Computed values

compound	space group	case	method	remark	conduction-band effective mass [m0]
Pb2SnTiO6	No. 225	-	DFT-r2SCAN	-	0.30
Sr4Hf3O10	No. 139	at 5 GPa	DFT-r2SCAN	-	0.50
AuTaBr6	No. 148	at 8 GPa	DFT-HSE06	-	0.83
POCl3	No. 31	-	r2SCAN+D4	-	1.51
wurtzite BeO	P63mc	-3.6% uniaxial strain along [1-100], other dimensions held	DFT-PBEsol	-	0.61
CS2	Pbcn	-	HSE06+D3	doubtful	1.52
SnSi2O6	No. 21	-	DFT-PBEsol	-	0.62
lithium thiogallate	No. 122	-	DFT-HSE06	-	0.35
Ga2Al5Sb7	No. 160	+2% biaxial strain in the (0001) plane, other dimensions held	DFT-PBEsol	doubtful: the gap is so narrow that the bands may be inverted	0.05
La2AlLuO6	No. 6	-1% uniaxial strain along [001]	DFT-r2SCAN	-	0.56
C12H12N2Se2	No. 2	at 3 GPa	HSE06+D3	-	1.35
CdTiN2	No. 156	-	r2SCAN+rVV10	-	0.30